Calculated properties

Compound & Space group & Method & Result \\
\hline
Rh12La2Sb7 & P-3 & DFT (r2SCAN) & plasma frequency 2.12 eV; rms Fermi velocity 2.02 ×10⁵ m/s; resistivity times mean free path 25.1 ×10⁻¹⁶ Ω m²; lowest plasma frequency 1.90 eV; highest plasma frequency 2.51 eV; resistivity times mean free path along best axis 18.7 ×10⁻¹⁶ Ω m² \\
Li2SO4·H2O & P21 & DFT (r2SCAN) & mean Bader basin volume (Li) 3.1 Å³; mean Bader basin volume (H) 2.0 Å³; mean Bader basin volume (S) 3.5 Å³; mean Bader basin volume (O) 17.7 Å³ \\